DFT results

Zr₃Si₃N₈ (#174) by r²SCAN => ⟨ε∞⟩ 5.515, n∞ (orientational average) 2.348, ne − no 0.074
NbN (#186), at 9 GPa by PBEsol => lattice constant a 3.098 angstrom, unit-cell edge length c 5.938 angstrom, crystallographic density Dx 7.194 g/cm^3, average nearest-neighbour interatomic distance 1.946 angstrom, shortest N–neighbor distance in the first coordination shell 1.946 angstrom, maximum distance from N to its first-shell neighbors 2.060 angstrom [lab value: NbN (cubic, Fm-3m) at ambient pressure: density = 8.36 g/cm³ (theoretical (X-ray) density)]
W2MoSi6 (C222), +1.2% biaxial strain in the (100) plane by PET-OMat-S (machine-learned potential) => ΔE vs. the undeformed cell 5.525 meV per atom, direction-averaged in-plane stress σip (positive for tension) 5.220 GPa
Sr₄FeV₂O₁₀ (#139) by PBE+U => cell volume per atom 12.8 Å^3/atom
CuAu-ordered InGaP2 (P-4m2) by GW (G₀W₀@PBE) => calculated minimum direct energy gap 1.428 eV [lab value: Ga0.5In0.5P (alloy, F-43m): band gap = 1.98 eV]
Ti5Nb2NiSi8 (Pm), +2% biaxial strain in the (001) plane by PET-OMat-S (machine-learned potential) => ΔE vs. the undeformed cell 8.733 meV per atom, direction-averaged in-plane stress σip (positive for tension) 4.502 GPa
CsRbFe4As4 (Cmmm), -3.6% biaxial strain in the (100) plane by PBEsol => calculated bandgap energy 0.00 eV
ordered Mg₀.₅Hg₀.₅S (#123) by r²SCAN => elastic stiffness coefficient c13 63.46 GPa, elastic stiffness coefficient c33 105.7 GPa, elastic stiffness coefficient c44 34.70 GPa